According to HSE06, scandium substituting for ytterbium in inverse perovskite Yb3PbO (16.7% Sc) has an electronic density of states near the Fermi level (within about 0.4 eV) of 0.346 states/eV per atom. According to r2SCAN+D3(BJ), the neutral sulfur vacancy (site 6 of 10) in Hf2ZrNb2S10 [P3m1] (45-atom cell) has an electronic density of states near the Fermi level (within about 0.4 eV) of 0.422 states/eV per atom. At the r2SCAN level, Ti3Ni3Ge2Si [P-62m] shows an electronic density of states near the Fermi level (within about 0.4 eV) of 0.657 states/eV per atom. According to r2SCAN+rVV10+SOC, indium substituting for zinc (next to 2 Pt and 1 Zn) in Y2PtZn3 [Pmm2] (1 in 24) has an electronic density of states near the Fermi level (within about 0.4 eV) of 0.586 states/eV per atom.